Simulation summary

compound; space group; system; theory; remark; result
cesium; Fm-3m, #225; -; r²SCAN + Boltzmann transport with electron-phonon scattering; -; "phonon-limited resistivity at 295 K 6.50 μΩ cm; electron mean free path at 295 K, as ρλ over the phonon-limited resistivity 48.6 nm"
Zn–La pair (neutral atoms, isolated); -; lowest electronic state found, head-on collision, vs. center-of-mass energy; scalar-relativistic r²SCAN; "not checked against measurements; r2SCAN's free La atom has a configuration that isn't the lowest in CCSD(T)"; "distance of closest approach (at 1 eV) 2.219 Å; distance of closest approach (at 3 eV) 2.013 Å; distance of closest approach (at 10 eV) 1.711 Å; distance of closest approach (at 30 eV) 1.424 Å; distance of closest approach (at 100 eV) 1.121 Å"